First-principles data

A (010)-oriented surface of Sr₄Ca₃Au₂ (C2/m) (4.1 Å film) was studied in r2SCAN+D4 (remark: doubtful), where its density of states within about 0.2 eV of the Fermi energy equals 0.540 states/eV per atom.

Within MACE-MPA-0 (machine-learned potential), the neutral point defect Ba_Sr in Ba₃Sr₂Ca (Cmmm) (24-atom cell, from the pure elements) is found to have a formation energy E_f of -0.01 eV.

Within DFT-LDA, RuNiAl12 (Amm2) is found to have a density of states within about 0.4 eV of the Fermi energy of 0.410 states/eV per atom.

Within evGW0@r2SCAN, ScVP₂O₈ (C2/m) is found to have a computed bandgap of 3.97 eV.